formula	case	method	remark	result
ZB ZnS containing 16.7% magnesium (cation basis)	relaxed lattice parameters and positions (zero stress), one Zn40Mg8S48 SQS, no configurational averaging	r2SCAN+rVV10	not checked against measurements	a-axis length 5.415 Å
reaction Co(iPr-dad)2* → Co(CH3CH(CH3)NCHCNCH(CH3)CH3)(iPr-dad)* + H* on Si-terminated CoSi2(111) precovered with 4.0 I per nm²	1.49 nm² cell, iPr-dad: 1,4-diisopropyl-1,4-diazabutadiene	rev-vdW-DF2	-	r(C···H) of the scissile bond in the transition structure 1.43 Å; absolute value of the transition-state imaginary frequency, frozen slab 1037 cm^-1; net Bader charge of the adsorbate at the transition state -0.31 e; zero-point vibrational energy correction to the forward reaction barrier -0.23 eV